DFT results

Formula & Symmetry & Functional & Result \\
\hline
NaGd$_2$Se$_3$ & Immm & r²SCAN & density 6.33 g/cm3; decomposition energy ΔE$_d$ (compound minus competing phases) 11 meV/atom; atomization energy per atom 4.76 eV per atom; N(E$_F$) 0.36 per eV per atom \\
V$_3$MoO$_6$ & R32 & r²SCAN & density 5.59 g/cm3; decomposition energy ΔE$_d$ (compound minus competing phases) 34 meV/atom; atomization energy per atom 6.10 eV per atom \\